Calculated properties

Task: estimate the rev-vdW-DF2 on r2SCAN+rVV10 geometries result for one Kr atom in amorphous phase of HfAl2O5 (at one cell's bottleneck, in a ring of 4 Al, 1 Hf and 5 O atoms, centred 1 Å from the nearest atom of the undisturbed glass, closest contact Kr to O 2.55 Å) (remark: not checked against measurements; a learned potential made the glass; bonds of the glass change; one of the path's saddles is unconfirmed, so the barrier may be too low; a lower path may be missing; counted from a lower form of the glass).
Answer: percolation barrier for diffusion through the glass, measured from the deepest site 3.84 eV

Task: estimate the PBE0-D3(BJ) on r2SCAN+rVV10 geometries result for one H2 molecule in amorphous phase of LaAlO3 (remark: not checked against measurements; a learned potential made the glass; for the intact gas, which may also react with the glass; in some cells the gas reacts beyond the saddle, or a lower site may be missing, or a lower path may be missing, or a structure isn't fully relaxed).
Answer: activation energy for diffusion, from the most stable site to the top of the easiest path through the glass (median of 5 cells) 1.23 eV